Within DFT (r2SCAN), an O atom (bonded to 1 In and 2 Ga; 3.18 Å from the defect) at an O vacancy (charge 0; the missing O was bonded to 2 In and 1 Ga; nearest metals In at 1.4 Å, In at 2.3 Å, Ga at 2.4 Å, In at 3.1 Å and Zn at 3.2 Å) in InGaZnO4 (amorphous, quench rate = 3 K/ps) (remark: such values missed their lab check; a learned potential made the glass) is found to have a C_Q (e²qQ/h) of ¹⁷O of 4.79 MHz and an EFG asymmetry parameter η of 0.24.
monoclinic (P21/c) HfO2 with La on 6.25% of the cation sites and compensating vacancies on 1.56% of the O sites, with the dopants filling adjacent cation planes in turn, normal to the polar phase's b axis (stress-free, Hf30La2O63 cell) was studied in DFT (PBEsol) (remark: not checked against measurements), where its total energy relative to the ferroelectric orthorhombic phase (Pca21) equals -37.4 meV per formula unit.
An Ir atom (in a molecule with no bond to the surface; bonded to 9 C) of intact adsorbed (1,5-cyclooctadiene)(ethylcyclopentadienyl)iridium on (101) surface of α-cristobalite SiO2 with a single-silanol density of 4.9 nm⁻² (at a coverage of 0.61/nm²) was studied in HSE06 ΔSCF on r2SCAN+rVV10 geometries (remark: not checked against measurements; less sure for a transition metal in a compound), where its core-level Ir 4f7/2 binding-energy shift (relative to Ir bonded to 9 C in gaseous Ir(EtCp)(cod)) equals 0.25 eV.
A substitutional gold impurity next to a substitutional gallium impurity in Si (charge -1, spin 1/2, about Cs symmetry, nucleus: Si with 4 Si at 2.35 to 2.37 Å, 2.36 Å from the atom with the most spin, mean of 2 alike) was studied in DD-PBE0 on HSE06 geometries (remark: the isotropic part lacks core polarization), where its isotropic ²⁹Si hyperfine parameter A_iso equals -15.7 MHz and its silicon-29 dipolar hyperfine coupling constant (A∥ − A_iso)/2 equals -3.66 MHz.